Simulation summary

crystal  space group  functional  result  measured
Ta2O5  I4/mmm  WC  calculated E$_{gap}$ 1.51 eV  Ta2O5 (phase not stated): band gap = 4.0 eV (approximate)
monoclinic Ru$_{3}$Cr$_{3}$P$_{2}$  No. 6  DFT-LDA  heat of formation -0.10 eV/atom  -
monoclinic TiZrLaKO$_{6}$  No. 10  DFT (PBE)  ⟨d$_{NN}$⟩ (K site, 8-fold coordination) 2.832 Å  -
orthorhombic Al$_{5}$Ga$_{4}$Co$_{3}$Er$_{2}$  No. 63  DFT (PBE)  heat of formation -0.53 eV/atom  -